{"compound": "isolated Mn adatom on Al(100)", "method": "transition-state theory on PBEsol with r2SCAN+rVV10's prefactor", "remark": "the same calculation in r2SCAN+rVV10 missed its lab check on barriers; the prefactor is assumed, and may be tenfold off; only a scale, as the barrier is under 3 kT", "rate per path of exchange with a surface atom (250 °C) [s⁻¹]": 6.7e+11, "rate per path of exchange with a surface atom (400 °C) [s⁻¹]": 1.1e+12}
{"compound": "one Mo adatom on surface-alloyed Cu(111) (top-layer atomic ratio Mo:Cu = 1:3)", "method": "transition-state theory on RPBE with PBEsol's prefactor", "remark": "not checked against measurements; functionals disagree on its spin; the added element's arrangement is assumed; the prefactor is assumed, and may be tenfold off", "rate per path of exchange with a surface atom (25 °C) [s⁻¹]": 51, "rate per path of exchange with a surface atom (100 °C) [s⁻¹]": 8200, "rate per path of exchange with a surface atom (250 °C) [s⁻¹]": 2.7e+06, "rate per path of exchange with a surface atom (400 °C) [s⁻¹]": 6.7e+07}